[HISS] CaCo4In6 (space group I-42m), (001) surface, 14.3 Å film: work function = 4.61 eV
[DFT-PBEsol] ZrIrPdAl (space group F-43m), (110) facet, 9.0 Å thick film: work function = 4.17 eV
[DFT-r2SCAN] LaAg4Al2, (100) film, ~10 Å thick, indexed on the ordered crystal's axes, outermost Ag replaced by Cu: work function = 3.86 eV
[r2SCAN+SOC] MgZrPdZn (space group F-43m), (110) facet, 4.6 Å thick film: work function = 3.88 eV
[DFT-r2SCAN] AgAl5 (space group P-3m1), (10-10) facet, 12.4 Å thick film: work function = 4.33 eV
[DFT-HSE06] Sr2AgGe2 (space group C2/m), (001) facet, 9.8 Å thick film: work function = 3.09 eV
[DFT-HSE06] Ru4PdSi5 (space group P4/mmm), (110) facet, 4.1 Å thick film: work function = 4.81 eV
[DFT (LDA)] SrIrIn2 (space group Cmcm), (001) surface, 4.0 Å film: work function = 3.51 eV
[DFT-r2SCAN] V2Fe (space group P-3m1), (10-10) facet, 14.0 Å thick film: work function = 4.02 eV
[DFT-HSE06] NbVB (space group I4/mmm), (001) facet, 13.0 Å thick film: work function = 3.37 eV
[r2SCAN+SOC] PrMnSi (space group P4/nmm), (100) facet, 3.9 Å thick film: work function = 2.86 eV
[DFT-PBEsol] ScNi2Ge2 (space group I4/mmm), (100) facet, 3.9 Å thick film: work function = 4.46 eV
[MGGAC] VNi2Ga (space group I4/mmm), (100) facet, 3.9 Å thick film: work function = 4.90 eV
[DFT-HSE06] Ca4Al2N, (110) film, ~8 Å thick, indexed on the ordered crystal's axes, outermost Ca replaced by Mg: work function = 3.40 eV
[DFT-PBEsol] BaAgSi, (11-20) film, about 11 Å thick (on the ordered crystal's own axes), with Cu for the outermost Ag: work function = 3.07 eV
[vdW-DF-C09] CaLaCo4P4 (space group P4/mmm), (101) facet, 14.2 Å thick film: work function = 4.38 eV
[DFT-r2SCAN] Mg2NbPd3 (space group P4/mmm), (110) facet, 4.1 Å thick film: work function = 4.09 eV
[DFT-r2SCAN] TbNiAl2 (space group Cmcm), (001) facet, 3.4 Å thick film: work function = 3.90 eV
[DFT-PBEsol] HfNiGe (space group P6_3mc), (10-10) facet, 3.5 Å thick film: work function = 4.76 eV
[r2SCAN-L] NiTeS2 (space group R-3m), (11-20) surface, 3.4 Å film: work function = 5.44 eV
[DFT-PBEsol] NbRu3, (0001) film, thickness ≈ 9 Å, Cu substituted for the outermost Ru: work function = 4.56 eV
[DFT-PBEsol] Sc2HfIr2 (space group P-3m1), (11-20) facet, 4.5 Å thick film: work function = 3.60 eV
[r2SCAN+rVV10] Ti4Fe (space group I4/m), (100) surface, 3.5 Å film: work function = 3.49 eV
[optB88-vdW] Y8C4Bi (space group C2/m), (110) facet, 10.4 Å thick film: work function = 2.15 eV
[DFT (LDA)] MgTi5 (space group P-6m2), (11-20) surface, 5.8 Å film: work function = 3.30 eV
[r2SCAN+SOC] Rh8Cu (space group I4/mmm), (110) facet, 22.6 Å thick film: work function = 5.12 eV
[HSEsol] HfMoSi (space group P-62m), (10-10) facet, 18.2 Å thick film: work function = 4.18 eV
[DFT-PBEsol] TlNi3O6 (space group C2/m), (100) facet, 9.4 Å thick film: work function = 6.32 eV
[DFT-r2SCAN] MnRuCoSn (space group F-43m), (110) surface, 8.6 Å film (remark: doubtful): work function = 4.42 eV
[DFT-r2SCAN] LaCo4B4 (space group P4_2/n), (001) facet, 7.5 Å thick film: work function = 3.67 eV
[DFT-r2SCAN] LaPdSb2, (100) film, roughly 9 angstroms thick: work function = 3.76 eV
[DFT-HSE06] Ca2Pd3Sb2 (space group C2/m), (100) facet, 5.0 Å thick film: work function = 3.68 eV